{"compound": "Bi1.5Cr0.5S3", "space_group": "#1", "system": "random solid solution", "method": "r2SCAN+rVV10", "remark": "The cell didn't keep the structure that is given, since its atoms moved up to 1.3 Å from their sites, so its values are those of a distorted form", "mean sizes of spin moments in atomic spheres (Cr) [μB]": 2.79}
{"compound": "Sr0.5Ba1.5Ti6O13", "space_group": "#12", "system": "random solid solution", "method": "r2SCAN+U", "mean sizes of spin moments in atomic spheres (Ti) [μB]": 0.17}
{"compound": "V0.875Ge0.125O2", "space_group": "#51", "system": "random solid solution", "method": "r2SCAN+U", "remark": "The cell didn't keep the structure that is given, since the atoms of one kind of site moved 0.10 Å together, so its values are those of a distorted form", "mean sizes of spin moments in atomic spheres (V) [μB]": 0.83}
{"compound": "V0.375Ge0.625O2", "space_group": "P42/mnm", "system": "random alloy", "method": "r2SCAN+U", "mean sizes of spin moments in atomic spheres (V) [μB]": 0.82}
{"compound": "Cd0.75V0.25S", "space_group": "#186", "system": "random solid solution", "method": "r2SCAN+rVV10", "mean sizes of spin moments in atomic spheres (V) [μB]": 2.29}
{"compound": "MnCoSi0.75Ge0.25", "space_group": "#62", "system": "random solid solution", "method": "r²SCAN", "mean sizes of spin moments in atomic spheres (Mn) [μB]": 3.41, "mean sizes of spin moments in atomic spheres (Co) [μB]": 0.82, "mean sizes of spin moments in atomic spheres (Si) [μB]": 0.10, "mean sizes of spin moments in atomic spheres (Ge) [μB]": 0.09}
{"compound": "V5SSe3", "space_group": "I4/m", "system": "random alloy", "method": "r²SCAN", "remark": "The cell didn't keep the structure that is given, since the atoms of one kind of site moved 0.16 Å together, so its values are those of a distorted form", "mean sizes of spin moments in atomic spheres (V) [μB]": 1.87}
{"compound": "Cr1.5Fe1.5C", "space_group": "#62", "system": "random solid solution", "method": "r²SCAN", "mean sizes of spin moments in atomic spheres (Cr) [μB]": 0.89, "mean sizes of spin moments in atomic spheres (Fe) [μB]": 2.30}
{"compound": "Ta0.75W0.25Se2", "space_group": "#194", "system": "random solid solution", "method": "r2SCAN+rVV10", "mean sizes of spin moments in atomic spheres (Ta) [μB]": 0.15, "mean sizes of spin moments in atomic spheres (W) [μB]": 0.08}
{"compound": "Fe0.75In0.25PO4", "space_group": "#63", "system": "random solid solution", "method": "r2SCAN+U", "mean sizes of spin moments in atomic spheres (Fe) [μB]": 3.99}
{"compound": "Lu2Ru1.5Sn0.5O7", "space_group": "Fd-3m", "system": "random alloy", "method": "r²SCAN", "mean sizes of spin moments in atomic spheres (Ru) [μB]": 1.19}
{"compound": "Co2Mn0.25V0.75Al", "space_group": "#225", "system": "random solid solution", "method": "r²SCAN", "mean sizes of spin moments in atomic spheres (Co) [μB]": 1.05, "mean sizes of spin moments in atomic spheres (V) [μB]": 0.15, "mean sizes of spin moments in atomic spheres (Mn) [μB]": 3.30}
{"compound": "Sc0.5Hf0.5CoGe", "space_group": "#62", "system": "random solid solution", "method": "r²SCAN", "mean sizes of spin moments in atomic spheres (Sc) [μB]": 0.10, "mean sizes of spin moments in atomic spheres (Hf) [μB]": 0.08, "mean sizes of spin moments in atomic spheres (Co) [μB]": 0.81}
{"compound": "LaCu0.625Al0.375O3", "space_group": "#167", "system": "random solid solution", "method": "r²SCAN", "remark": "The cell didn't keep the structure that is given, since the atoms of one kind of site moved 0.09 Å together, so its values are those of a distorted form", "mean sizes of spin moments in atomic spheres (Cu) [μB]": 0.81, "mean sizes of spin moments in atomic spheres (O) [μB]": 0.05}
{"compound": "Cu2Cd0.25Mn0.75SiSe4", "space_group": "#31", "system": "random solid solution", "method": "r²SCAN", "mean sizes of spin moments in atomic spheres (Mn) [μB]": 4.27}
{"compound": "BaMo0.5Zr0.5O3", "space_group": "P4/mmm", "system": "random alloy", "method": "r2SCAN+U", "mean sizes of spin moments in atomic spheres (Mo) [μB]": 1.06}
{"compound": "Ca2Sr2IrO6", "space_group": "#167", "system": "random solid solution", "method": "r²SCAN", "mean sizes of spin moments in atomic spheres (Ir) [μB]": 0.46, "mean sizes of spin moments in atomic spheres (O) [μB]": 0.05}
{"compound": "LaTi0.75Cr0.25O3", "space_group": "#62", "system": "random solid solution", "method": "r2SCAN+U", "mean sizes of spin moments in atomic spheres (Ti) [μB]": 0.62, "mean sizes of spin moments in atomic spheres (Cr) [μB]": 2.38}
{"compound": "GdV0.5Cr0.5O3", "space_group": "#62", "system": "random solid solution", "method": "r2SCAN+U", "mean sizes of spin moments in atomic spheres (Gd) [μB]": 6.84, "mean sizes of spin moments in atomic spheres (Cr) [μB]": 2.42, "mean sizes of spin moments in atomic spheres (V) [μB]": 1.50}
{"compound": "Co2Fe0.75Hf0.25Al", "space_group": "Fm-3m", "system": "random alloy", "method": "r²SCAN", "mean sizes of spin moments in atomic spheres (Co) [μB]": 1.17, "mean sizes of spin moments in atomic spheres (Fe) [μB]": 2.96, "mean sizes of spin moments in atomic spheres (Hf) [μB]": 0.21, "mean sizes of spin moments in atomic spheres (Al) [μB]": 0.07}
{"compound": "GdV0.625Al0.375O3", "space_group": "#62", "system": "random solid solution", "method": "r2SCAN+U", "mean sizes of spin moments in atomic spheres (Gd) [μB]": 6.85, "mean sizes of spin moments in atomic spheres (V) [μB]": 1.49}
{"compound": "Gd2Ti1.25Sn0.75O7", "space_group": "Fd-3m", "system": "random alloy", "method": "r²SCAN", "mean sizes of spin moments in atomic spheres (Gd) [μB]": 6.83}
{"compound": "Sr2Mo0.5Ru0.5O4", "space_group": "#71", "system": "random solid solution", "method": "r2SCAN+U", "remark": "One of its two starts of the spins gave no result, and may have been far lower, so its energies are only upper limits", "mean sizes of spin moments in atomic spheres (Mo) [μB]": 0.76, "mean sizes of spin moments in atomic spheres (Ru) [μB]": 0.63, "mean sizes of spin moments in atomic spheres (O) [μB]": 0.05}
{"compound": "Y2Mo0.75Ti1.25O7", "space_group": "#88", "system": "random solid solution", "method": "r2SCAN+U", "mean sizes of spin moments in atomic spheres (Mo) [μB]": 1.10}
{"compound": "V0.75Fe2.25Se4", "space_group": "#12", "system": "random solid solution", "method": "r²SCAN", "mean sizes of spin moments in atomic spheres (Fe) [μB]": 3.41, "mean sizes of spin moments in atomic spheres (V) [μB]": 1.67, "mean sizes of spin moments in atomic spheres (Se) [μB]": 0.06}
{"compound": "Ba2V0.25Fe0.75O4", "space_group": "#14", "system": "random solid solution", "method": "r2SCAN+U", "mean sizes of spin moments in atomic spheres (Fe) [μB]": 3.24, "mean sizes of spin moments in atomic spheres (O) [μB]": 0.10}
{"compound": "CaZn1.2Ni3.8", "space_group": "#191", "system": "random solid solution", "method": "r²SCAN", "mean sizes of spin moments in atomic spheres (Ni) [μB]": 0.31}
{"compound": "Cu2Hg0.5Fe0.5SiS4", "space_group": "#31", "system": "random solid solution", "method": "r²SCAN", "mean sizes of spin moments in atomic spheres (Fe) [μB]": 3.23}
{"compound": "Ga0.75Fe0.25As", "space_group": "#216", "system": "random solid solution", "method": "r²SCAN", "mean sizes of spin moments in atomic spheres (Fe) [μB]": 3.39}
{"compound": "Al0.625Mo0.375N", "space_group": "#186", "system": "random solid solution", "method": "r²SCAN", "mean sizes of spin moments in atomic spheres (Mo) [μB]": 0.22}
{"compound": "Ni2.667Zn0.333V2O8", "space_group": "Cmce", "system": "random alloy", "method": "r2SCAN+U", "mean sizes of spin moments in atomic spheres (Ni) [μB]": 1.68}
{"compound": "Co2Mn0.5Ti0.5Sn", "space_group": "#225", "system": "random solid solution", "method": "r²SCAN", "mean sizes of spin moments in atomic spheres (Co) [μB]": 1.12, "mean sizes of spin moments in atomic spheres (Mn) [μB]": 3.54, "mean sizes of spin moments in atomic spheres (Ti) [μB]": 0.36}